DFT results

compound; symmetry; functional; total magnetic moment per atom [μ_B/atom]
Ba7SrPt8Te8O48; P312; r2SCANh; 0.00